{"formula": "monoclinic Br6 Os1 Pb2", "sg": "P2_1/c", "xc": "r2SCAN+rVV10", "volume [Å³/atom]": 27.7}
{"formula": "trigonal tripotassium sodium disulfate (K3Na(SO4)2)", "sg": "P-3m1", "xc": "HSE06 hybrid DFT", "computed least direct gap [eV]": 7.57}
{"formula": "trigonal C2 Ta2 Te2 W1", "sg": "P-3m1", "xc": "r2SCAN+rVV10", "volume [Å³/atom]": 16.5}
{"formula": "orthorhombic B6 Ni1 V1 Zr1", "sg": "Pmma", "xc": "r2SCAN meta-GGA", "volume [Å³/atom]": 8.5}
{"formula": "Ca2V3O5", "sg": "P42/m", "xc": "r2SCAN meta-GGA", "volume [Å³/atom]": 11.3}
{"formula": "rhombohedral Cu1 F3 He1", "sg": "R-3c", "xc": "r2SCAN meta-GGA", "largest atomic moment [μB]": 1.07, "magnetisation [T]": 0.00, "lead of parallel spins over the best other order [meV per magnetic atom]": -329}
{"formula": "rhombohedral Bi3 Sb1", "sg": "R3m", "xc": "r2SCAN+rVV10", "net magnetic moment [μB/atom]": 0.00}
{"formula": "monoclinic Ba5 I4 Te3", "sg": "C2/m", "xc": "r2SCAN meta-GGA", "volume [Å³/atom]": 52.7}
{"formula": "cubic titanium orthosilicate (TiSiO4)", "sg": "F-43m", "xc": "HSE06 hybrid DFT", "computed least direct gap [eV]": 6.10}
{"formula": "Pb3Mo2F12", "sg": "P-6", "xc": "r2SCAN meta-GGA", "density [g/cm³]": 6.25, "energy above competing phases [meV/atom]": 31, "cohesive energy [eV/atom]": 4.32}
{"formula": "Ba3LaTa3O12", "sg": "R3m", "xc": "r2SCAN meta-GGA", "density [g/cm³]": 8.08, "energy above competing phases [meV/atom]": 42, "cohesive energy [eV/atom]": 6.92}
{"formula": "cubic Fe1 O6 Tl3", "sg": "Ia-3", "xc": "r2SCAN meta-GGA", "formation energy [eV/atom]": -0.95}